Computed values

Calculations on Co solute at the Cu Σ5(310)[001] STGB (fcc) (occupying Cu lattice sites, 4.95 solutes per nm²) with PBEsol + Landauer transport (remark: the same calculation in r2SCAN missed its lab check on pure metals' clean boundaries; the functionals differ widely on the added resistance; what a magnetic solute adds depends strongly on the functional) yield a spin-up areal resistance of 0.370 fΩ m² and a spin-down channel area-specific resistance of 1.87 fΩ m².
With r2SCAN + Landauer transport, we obtain for Mn-decorated Σ3 (112)[1-10] coherent twin boundary of bcc Mo (occupying Mo lattice sites, 2.74 solutes per nm²) (remark: this method missed its lab check on pure metals' clean boundaries; the functionals differ widely on the added resistance; what a magnetic solute adds depends strongly on the functional; the functionals differ on the solute's moment; may not be converged) a spin-up areal resistance of 1.56 fΩ m² and a spin-down channel area-specific resistance of 1.51 fΩ m².
Calculations on Mn substituting for Al at the Σ5 (210)[001] symmetric tilt grain boundary in L12 Al3Sc (0.89 solute atoms/nm²) with PBEsol + Landauer transport (remark: the same calculation in r2SCAN missed its lab check on pure metals' clean boundaries; what a magnetic solute adds depends strongly on the functional; may not be converged) yield a spin-up areal resistance of 4.06 fΩ m² and a spin-down channel area-specific resistance of 3.56 fΩ m².
With r2SCAN + Landauer transport, we obtain for the hcp Ru(0001) / 7.2 F atoms per nm² / CsCl-type RuAl(110) junction (listed from the bottom up, matched at 15:8 surface cells, strained by up to 2%, close-packed rows parallel) (remark: this method missed its lab check on sharp joins of pure metals; an idealized interface; a lower structure may exist) a spin-up areal resistance of 3.93 fΩ m² and a spin-down channel area-specific resistance of 3.86 fΩ m².
Calculations on Co solute at the (10-11)[1-210] STGB in hcp Ru (occupying Ru lattice sites, 1.52 solutes per nm²) with LDA + Landauer transport (remark: the same calculation in r2SCAN missed its lab check on pure metals' clean boundaries; the functionals differ widely on the added resistance; what a magnetic solute adds depends strongly on the functional; the functionals differ on the solute's moment; may not be converged; its magnetic state is unsure) yield a spin-up areal resistance of 0.604 fΩ m² and a spin-down channel area-specific resistance of 0.604 fΩ m².
With LDA + Landauer transport, we obtain for the hcp-Ti(0001)/bcc-Mo(110) interface (the lowest in energy of 3 small samples, listed from the bottom up, matched at 14:15 surface cells, strained by up to 0.7%, close-packed rows parallel, with about 25% of the atoms exchanged at random between the two interfacial planes) (remark: the same calculation in r2SCAN missed its lab check on sharp joins of pure metals; the mixing is imposed, and needn't be stable; may not be converged; its magnetic state is unsure) a spin-up areal resistance of 4.16 fΩ m² and a spin-down channel area-specific resistance of 4.16 fΩ m².
With LDA + Landauer transport, we obtain for Co substituting for Ni at the Σ3 (112)[1-10] symmetric tilt grain boundary in CsCl-type NiAl (2.49 solute atoms per nm²) (remark: the same calculation in r2SCAN missed its lab check on pure metals' clean boundaries; the solute hardly binds there; the solute's site lies off the boundary plane; what a magnetic solute adds depends strongly on the functional; the functionals differ on the solute's moment; may not be converged; its magnetic state is unsure) a spin-up areal resistance of 0.691 fΩ m² and a spin-down channel area-specific resistance of 0.691 fΩ m².
Calculations on the RuAl(110)/O/RuAl(110) sandwich (CsCl-type RuAl, 7.9 O atoms per nm²) (lower layer first, close-packed rows parallel) with LDA + Landauer transport (remark: the same calculation in r2SCAN missed its lab check on sharp joins of pure metals; an idealized interface; its magnetic state is unsure) yield a spin-up areal resistance of 3.74 fΩ m² and a spin-down channel area-specific resistance of 3.74 fΩ m².
With PBEsol + Landauer transport, we obtain for Mn at the Σ9 (221)[1-10] symmetric tilt grain boundary in fcc Ir (substituting for Ir, 2.25 solute atoms per nm²) (remark: the same calculation in r2SCAN missed its lab check on pure metals' clean boundaries; what a magnetic solute adds depends strongly on the functional; may not be converged) a spin-up areal resistance of 1.28 fΩ m² and a spin-down channel area-specific resistance of 1.52 fΩ m².
Calculations on cobalt at the symmetric [-111] tilt boundary Σ7 (321) of fcc rhodium (occupying Rh lattice sites, 3.7 solutes per nm²) with r2SCAN + Landauer transport (remark: this method missed its lab check on pure metals' clean boundaries; what a magnetic solute adds depends strongly on the functional; may not be converged) yield a spin-up areal resistance of 0.903 fΩ m² and a spin-down channel area-specific resistance of 1.03 fΩ m².
With r2SCAN + Landauer transport, we obtain for Mn substituting for Ti at the (011) twin boundary in C54 TiSi2 (3.53 solute atoms per nm², with a the shortest axis and c the longest) (remark: this method missed its lab check on pure metals' clean boundaries; the solute hardly binds there; the solute's site lies off the boundary plane; what a magnetic solute adds depends strongly on the functional; the functionals differ on the solute's moment; may not be converged) a spin-up areal resistance of 5.32 fΩ m² and a spin-down channel area-specific resistance of 2.15 fΩ m².
With PBEsol + Landauer transport, we obtain for Mn on the Al site at the (101)[010] symmetric tilt grain boundary of θ-CuAl2 (4.34 solute atoms/nm²) (remark: the same calculation in r2SCAN missed its lab check on pure metals' clean boundaries; a lower structure of the clean boundary exists; what a magnetic solute adds depends strongly on the functional; may not be converged) a spin-up areal resistance of 1.61 fΩ m² and a spin-down channel area-specific resistance of 2.23 fΩ m².
With LDA + Landauer transport, we obtain for the fcc Cu(111) / D022 Al3V(112) junction (from bottom to top, interface supercell of 19:4 surface cells, strain no more than 2%, close-packed rows 23° off those of the crystal before) (remark: the same calculation in r2SCAN missed its lab check on sharp joins of pure metals; an idealized interface; sensitive to the cell, as the crystal has few channels; its magnetic state is unsure) a spin-up areal resistance of 18.4 fΩ m² and a spin-down channel area-specific resistance of 18.3 fΩ m².
Calculations on the Σ25 (430)[001] symmetric tilt grain boundary in fluorite CoSi2 with PBEsol + Landauer transport (remark: the same calculation in r2SCAN missed its lab check on pure metals' clean boundaries; a lower structure may exist; may depend on the cell's size; its magnetic state is unsure) yield a spin-up areal resistance of 2.80 fΩ m² and a spin-down channel area-specific resistance of 2.80 fΩ m².
With PBEsol + Landauer transport, we obtain for the (10-14)[1-210] symmetric tilt grain boundary in hcp Ti (remark: the same calculation in r2SCAN missed its lab check; its magnetic state is unsure) a spin-up areal resistance of 4.47 fΩ m² and a spin-down channel area-specific resistance of 4.47 fΩ m².